Calculated properties

Calculations on TiO₂ (titanium oxide) (space group Pnma) with DFT (PBEsol) yield a unit-cell edge length a of 5.908 Å, a b lattice parameter of 3.716 Å, a lattice parameter c of 8.996 Å, a volumetric mass density of 2.685 g/cc, an average distance from each atom to its closest neighbor of 1.821 Å and a minimum interatomic distance of 1.766 Å. As measured, TiO2 (phase not stated) has a density of 4170 kg/m³, or 4.17 g/cm³ (rhombic form). Calculations on the SnSiO₄(110) surface (space group C222₁) (5.1 Å thick film) with DFT (r2SCAN) yield an ionization potential of 8.61 eV. With vdW-DF, we obtain for the Ti-Mo-Cu compound TiMoCu₂ (space group Pmn2₁) a volume per atom of 14.6 Å³ per atom. With DFT (PBE), we obtain for Ag a unit-cell edge length a of 4.147 Å. As measured, it has a = 4.08 Å. With DFT (PBE), we obtain for O_{F} in matlockite-type BaFCl (space group P4/nmm) (12.5% O-doped) a M_tot per cell of 1 μB and a maximum local spin moment of 0.469 μB. With DFT (PBE), we obtain for In₂GaAlP₄ (indium gallium aluminum phosphide) (space group Amm2) a frequency of the highest optical mode at Γ in the computed cell of 398.9 cm-1 and an E_mix (ref. Ga₃AlP₄ and In₃AlP₄, both Amm2) of 7.515 meV per atom. Calculations on Sb_{Cd} in CdCl₂ (cadmium chloride) (space group R-3m) (8.33% Sb-doped) with PBE+D3(BJ) yield a M_tot per cell of 1 μB and a maximum local spin moment of 0.365 μB. Calculations on a 2D sheet of PbCdBr₄ (lead cadmium bromide) (space group P2/m) (layer number N = 1) with rev-vdW-DF2 yield an ionization potential of 6.94 eV. Calculations on Rb₂ScInF₆ (rubidium scandium indium fluoride) (space group Fm-3m) with SevenNet-0 (machine-learned potential) yield a c11 of 72.69 GPa, a c12 of 18.92 GPa and a c44 of 0.13 GPa. Calculations on neutral Ge_{Mo} (site 2 of 2) in W₂Mo₂GeSi₇ (space group Pm) (24-atom supercell, referenced to the pure elements) with DFT (PBE) (remark: doubtful: it includes the strain energy of another functional's geometry) yield an E_form of 5.77 eV. Calculations on Sc₃In₂N₅ (scandium indium nitride) (space group C2/m) with DFT (PBE) yield a calculated Eg^dir of 1.518 eV. With rev-vdW-DF2, we obtain for neutral W_{Se} (site 5 of 7) in WMo₃SSe₇ (space group P3m1) (36 atoms per supercell) (remark: doubtful: the moment doesn't fit the electron count, so bands are partly filled on this k-mesh) a M_tot per cell of 1.25 μB and a maximum local spin moment of 0.639 μB. Calculations on Ta2As3P (space group C2/m) with DFT (r2SCAN) yield a calculated E_gap of 0.00 eV. With hybrid DFT (HSE06), we obtain for a 2D sheet of SnSSe (space group Cm) (2 layers thick) (remark: doubtful) an ionization potential of 6.68 eV. Calculations on the Al₅PAs₃Sb(010) surface (space group Cm) (8.1 Å thick film) with DFT-LDA yield a calculated Eg^dir of 1.192 eV. With DFT (PBEsol), we obtain for the Al(311) surface (3.6 Å thick film) a surface formation energy of 1.23 J m-2. In experiments on Al (Fm-3m), the mean surface energy is 1.14 J/m² (in ultra high vacuum or helium). With DFT (PBEsol), we obtain for Cd_{Al} (next to 4 P) in Al₄P₃As (space group Amm2) (biaxial ε∥ = -1.2% on (001), doping level 1/16) a calculated widest DOS gap near the Fermi level EF of 1.036 eV and a calculated gap between the highest occupied and lowest unoccupied levels of 0.000 eV. Calculations on BaMg₂P₂ (barium magnesium phosphide) (space group P-3m1) with DFT (PBE) yield a calculated E_gap of 1.13 eV. With DFT (PBEsol), we obtain for the Pt-Pd compound Pt₂Pd₃ (space group Immm) a volume per atom of 14.6 Å³ per atom. With SevenNet-0 (machine-learned potential), we obtain for neutral C_{Si} (site 2 of 2) in TiSiC₂ (space group P3m1) (32-atom supercell, referenced to the pure elements) an E_form of 4.61 eV. With rSCAN, we obtain for the Si(111) surface (15.7 Å thick hydrogen-passivated film) an ionization potential of 4.91 eV. Calculations on a neutral Te vacancy (next to 3 Ge and 3 Sb) in a sheet of GeSb2SeTe3 (28-atom cell) with DFT (PBE) yield a calculated widest DOS gap near the Fermi level EF of 0.368 eV and a calculated gap between the highest occupied and lowest unoccupied levels of 0.368 eV. With DFT (PBEsol), we obtain for In₅P₂As₂Sb (space group I-4m2) (remark: without LO-TO splitting) a highest-frequency Γ mode without LO–TO splitting of 302 cm-1. With DFT (r2SCAN), we obtain for GeSi2C2Sn (space group P3m1) a unit-cell edge length a of 3.512 Å and a lattice parameter c of 8.724 Å.